First-principles data

With derived from AMSET without the carriers' screening of phonons (r2SCAN's bands fitted to HSE06's, with spin-orbit coupling), and from the phonons' Boltzmann equation (r2SCAN+rVV10), we obtain for Ba4PtP2 [I-42d] (temperature: 300) a peak figure of merit with electrons at 600 K for the lattice scaled from 300 K of 0.64.